| Compound | Theory | Remark | log10 of the site-normalized forward rate constant in s⁻¹ at unit coverages, 200 °C | log10 of the site-normalized forward rate constant in s⁻¹ at unit coverages, 300 °C | log10 of the site-normalized forward rate constant in s⁻¹ at unit coverages, 400 °C | 300 °C reverse rate constant per site at unit coverages, log10(k/s⁻¹) |
|---|---|---|---|---|---|---|
| surface reaction MoF2(ads) + H(ads) → MoF(ads) + HF(ads) on Mo(321) | harmonic transition-state theory on r2SCAN+rVV10//rev-vdW-DF2 | the same calculation in rev-vdW-DF2 missed its lab check on barriers; the path may rise further; only an estimate, as no saddle converged | -10.4 | -6.4 | -3.6 | 7.5 |
| conversion of AlCl* + H* to Al* + HCl* over the ruthenium (0001) surface | harmonic transition-state theory on r2SCAN+rVV10//rev-vdW-DF2 | the same calculation in rev-vdW-DF2 missed its lab check on barriers; no saddle was found on the path | -11.6 | -7.0 | -3.8 | 12.2 |